According to RPBE, ordered Hg$_{0.25}$Mg$_{0.75}$S$_{0.5}$Se$_{0.5}$ in Cmm2 (remark: doubtful) has a hole mass (harmonic mean over directions) of 0.454 m_e.
At the GGA-PBE level, In$_{2}$Ga$_{3}$AlN$_{6}$ in Cm (+1.2% biaxial strain parallel to (100)) shows a hole mass (harmonic mean over directions) of 0.342 m_e, an energy relative to the unstrained cell of 3.189 meV/atom and a mean in-plane stress, positive in tension of 3.275 GPa.
At the GGA-PBEsol level, ordered PbZr$_{0.5}$Ti$_{0.5}$O$_{3}$ in R3m (-0.8% biaxial strain parallel to (0001)) shows a hole mass (harmonic mean over directions) of 0.607 m_e, an energy relative to the unstrained cell of 1.716 meV/atom and a mean in-plane stress, positive in tension of -2.338 GPa.
According to GGA-PBEsol, CsKAgBiBr$_{6}$ in F-43m (+2.25% biaxial strain parallel to (110)) has a hole mass (harmonic mean over directions) of 0.340 m_e, an energy relative to the unstrained cell of 3.576 meV/atom and a mean in-plane stress, positive in tension of 0.739 GPa.
According to GFN1-xTB (tight binding), ordered Sn$_{0.1}$Si$_{0.4}$Ge$_{0.5}$ in I-4 has a hole mass (harmonic mean over directions) of 0.168 m_e, a shear modulus (Hill average) of 36.38 GPa, a Young's modulus (Hill average) of 94.19 GPa, an elastic constant C11 of 118.3 GPa and an elastic constant C12 of 51.60 GPa.
According to revTPSS, Na$_{2}$CdSe$_{2}$O$_{6}$ in R-3m has a hole mass (harmonic mean over directions) of 4.576 m_e.
According to SCAN, Li$_{4}$TeSeO$_{8}$ in Amm2 (+3% biaxial strain parallel to (001)) (remark: doubtful) has a hole mass (harmonic mean over directions) of 3.092 m_e.
At the vdW-DF-C09 level, Hf$_{2}$ZrSnO$_{8}$ in P1 (remark: doubtful) shows a hole mass (harmonic mean over directions) of 2.411 m_e.
At the mBJ level, ordered Sc$_{0.125}$Ga$_{0.5}$Al$_{0.375}$N in Pm (-1% strain applied along the [100] axis) shows a hole mass (harmonic mean over directions) of 0.887 m_e.
At the GFN1-xTB (tight binding) level, GeSi$_{2}$N$_{4}$ in Pm (-0.5% biaxial strain parallel to (100)) shows a hole mass (harmonic mean over directions) of 1.984 m_e, an energy relative to the unstrained cell of 0.546 meV/atom and a mean in-plane stress, positive in tension of -1.489 GPa.
According to GGA-PBE, YGa2BN4 in P3m1 (on the lattice of ScGa2BN4) has a hole mass (harmonic mean over directions) of 0.650 m_e.
According to GGA-PBEsol, W3MoO12 in I4mm (+1.5% biaxial strain in the (100) plane, other dimensions held) (remark: doubtful) has a hole mass (harmonic mean over directions) of 1.814 m_e.